DFT results

Q: What does HSE06 (relaxed in HSE06) give for H at an interstitial site in amorphous InGaZnO₄ formed by cooling at 270 K/ps (mean across sites) (remark: a learned potential made the glass; not checked against measurements; in r2SCAN it would probably ionise first at some sites)?
A: The lowest Em for one H jump from metal to metal, charge -1 is 0.84 eV.

Task: estimate the PBEsol ΔSCF on r2SCAN geometries result for an O self-interstitial next to substitutional S on the O site in quartz (silica) (P3₂21) (charge 0, atom: Si with 3 O at 1.61 Å and 1 S at 2.07 Å, 2.1 Å from the defect) (remark: such values missed their lab check; the frozen core may make Si's shifts 10 to 20% too large).
Answer: change in silicon 2p binding energy from its perfect-crystal value -0.55 eV